Simulation summary

rVV10 gives an ultrathin sheet of CoSeBr (space group Pmmn) (layer count 2) a net magnetic moment of 0.03 μB/atom.
r²SCAN+D3(BJ) gives AlCuIrRu (space group P4mm) a volume of 12.9 Å³/atom.
DFT-PBEsol predicts that Bi3Au8In4Sb (space group Fmm2) has a density of states within about 0.4 eV of the Fermi level of 0.389 states/eV per atom and an energy of mixing from InAu2Bi and InAu2Sb in the Pmma structure of -1.442 meV/atom.
DFT-PBEsol predicts that V12AlSn3 (space group Fm-3) has a longitudinal speed of sound in a polycrystal of 5.398 km/s, a transverse speed of sound in a polycrystal of 1.962 km/s and an elastic Debye temperature of 272.5 K.
r²SCAN+D3(BJ) gives a V_Cu^0 center in Cu2MgGeSe4 (space group I-42m) (calculated in a cell of 32 atoms) a calculated widest gap near the Fermi level of 0.793 eV and a calculated gap between filled and empty levels of 0.000 eV.
SevenNet-l3i5 (machine-learned potential) gives a Pb_In center (next to 2 As and 2 P) in Ga4In2PAs5 (space group Cm) (1 in every 6 substituted) a substitution energy of 0.88 eV.
r²SCAN+SOC predicts that the AgPt8 (0001) surface (space group P-31m) (thickness t = 13.6 Å) has a surface energy of 1.58 J/m2.
HISS gives the Sn3AuSb (100) surface (space group P2_1/c) (thickness t = 9.6 Å) a calculated band gap of 0.00 eV.
PET-OMat-S+D3(BJ) (machine-learned potential) gives a Se_I center in VZrI6 (space group P-31m) (1 in every 18 substituted) (remark: not the ground state) a substitution energy of 0.74 eV.
PET-OMAD-S (machine-learned potential) predicts that a Zr_Hf^0 center (next to 4 S) in ZrHf3S7Te (space group Pm) (24-atom cell, μi = μi(pure element)) (remark: doubtful: it includes the strain energy of another functional's geometry) has a formation energy of -0.03 eV.
HISS predicts that an Al_i^0 center in AlZn7Sr2 (space group P-4m2) (calculated in a cell of 30 atoms) has a density of states within about 0.4 eV of the Fermi level of 0.348 states/eV per atom.
MACE-MPA-0 (machine-learned potential) gives a Pt_Fe^0 center in Pt9CoFe2 (space group P4/mmm) (48-atom cell, μi = μi(pure element)) (remark: not the ground state) a formation energy of 0.71 eV.
PET-OMat-S (machine-learned potential) predicts that a V_Ni^0 center in NiPd4 (space group R-3m) (supercell size: 35 atoms, chemical potential limit: Pd-rich) has a formation energy of 1.11 eV.
PBEsol+SOC predicts that CuNiMg2 (space group Fm-3m) has a density of states within about 0.4 eV of the Fermi level of 0.441 states/eV per atom.
DFT (r2SCAN) gives Ag6P2TeS7 (space group Pm) a density of 4.965 g/cm³, a mean distance to the nearest neighbour of 2.261 Å, a lattice constant a of 6.499 Å, a lattice constant b of 7.668 Å, a lattice constant c of 7.123 Å and a β of the conventional cell of 90.80 °.
rev-vdW-DF2 gives a sheet of Cu2MoSe4 (space group P-42m) (1 layer) an electron affinity of 4.42 eV.